Computed values

Ag₂GaAl₄ [#166], Pb at the Ag position (Pb_Ag), 1 in 8 by LDA → density of states within about 0.4 eV of the Fermi level 0.329 states/eV per atom
Zr₅Te₄(101) [#87], 10.8 Å film by r²SCAN → mean distance to the nearest neighbour 2.880 Å, distance between the film's outermost nuclei 9.575 Å, shortest distance between two atoms 2.768 Å
Ti₂MoGe₂Si₄, (001) film, about 13 Å thick (on the ordered crystal's own axes), with Sn for the outermost Si by GGA-PBEsol → mean distance to the nearest neighbour 2.567 Å, height between the outermost atoms 11.74 Å, distance from a replaced site to the nearest atom of the rest of the film 2.757 Å
Sr₂PbSnO₆ [#14] by r²SCAN → lattice constant a 5.800 Å, lattice constant b 5.871 Å, lattice constant c 10.06 Å